(010)-oriented ordered Cs<sub>0.4</sub>Li<sub>0.6</sub>I surface (C2/m), 7.0 Å thick film by r2SCAN meta-GGA => ionisation energy 5.55 eV
Cd<sub>3</sub>S<sub>2</sub>Se (P6<sub>3</sub>mc) by MS0 => calculated maximum bandgap in the neighbourhood of the Fermi energy 1.247 eV, calculated HOMO-LUMO energy gap ΔE<sub>HL</sub> 1.247 eV